Calculated properties

When H3 I1 O1 (R3m) is calculated with diffusion Monte Carlo on cohesion (with LDA's fixed nodes, against r2SCAN+rVV10), the correction by diffusion Monte Carlo to the cohesive energy is -0.04 eV per atom.
When LiCuAl2 (Fm-3m) is calculated with DFT-PBE, the calculated band gap is 0.00 eV.
We ran r2SCAN+rVV10 on Cl1 I1 Ni1 (R3m) and found that its density is 5.02 g/cm³ and its cohesive energy is 3.22 eV/atom.
When Li4Ta5Os5Al2 (I-42m) is calculated with DFT-PBE, the formation energy is -0.15 eV per atom.
We ran DFT (r2SCAN) on ReGaSi (P4/nmm) and found that its formation energy is -0.33 eV per atom.
When Li2 Mo1 O4 (R-3) is measured, the formation enthalpy is -363.36 kcal/mol (298 K). When Li2 Mo1 O4 (Pmn21) (non-spin-polarized) is calculated with DFT (r2SCAN), the formation energy is -2.29 eV per atom.
We ran r2SCAN+rVV10 on Cs1 Lu1 Mg1 O3 (Cmcm) and found that its magnetic moment is 0.00 μB per atom.
When Mn2Co (Pnma) is calculated with DFT (r2SCAN), the volume is 12.5 Å³ per atom.
When Fe1 H3 K1 (P63/mmc) is calculated with DFT (r2SCAN), the formation energy is -0.11 eV per atom.
As measured, Be1 C1 O3 (phase not stated) has a formation enthalpy of -245 kcal/mol (298.15 K). When Be1 C1 O3 (Cc) is calculated with hybrid DFT (HSE06), the formation energy is -1.94 eV per atom.
When F6 Nb1 V1 (P-31c) is calculated with DFT-PBE, the largest atomic moment is 2.02 μB, the magnetisation is 0.42 T, the size of the spin polarisation at Fermi level is 100 % and the lead of parallel spins over the best other order is 3 meV per magnetic atom.
We ran DFT-PBE on Ag1 Ce1 Ru2 (P4/mmm) and found that its volume is 17.9 Å³ per atom.